First-principles data

When the aqueous cleavage of the Hf-O bond of Hf(OH)3-OHf(OH)3 (a cluster model of HfO2) by F⁻ (1 further explicit water, etchant at 1 mol/L, a path on which the metal first binds the new group) is calculated with r2SCAN-D4/SMD//B3LYP-D4 (remark: this method missed its lab check; the metal has fewer neighbors than in many solids, so may react far more easily than its film; the metal may hold too few waters; with so few waters the separated reactants lie too high, so the etchant seems too reactive; ωB97M-V's barriers on metals are below measured ones; forms with a further bridge, which can be much lower, were left out), the Gibbs free energy barrier at 25 °C (largest rise from the reactants or any preceding minimum) is 60.0 kJ mol⁻¹ and the log10 of the Eyring rate constant per bond (s⁻¹) at 25 °C and 1 M etchant is 2.3.